DFT results

Bi substituting for Sn in Ba3MnSn2O9 (P-3m1) (1 in 4) was studied in r²SCAN, where its total magnetic moment per cell equals 6.96 μ_B and its largest on-site spin moment equals 3.120 μ_B. ordered LaCuGe0.5Sn0.5 (No. 187) was studied in r2SCAN+SOC, where its density of states within about 0.4 eV of the Fermi energy equals 0.430 states/eV per atom.